With r2SCAN meta-GGA, we obtain for Al1 N2 Sc1 [P4/mmm] (remark: doubtful: it includes the strain energy of another functional's geometry) a ScN–AlN mixing energy (Fm-3m endmembers as reference) of 218.8 meV atom⁻¹.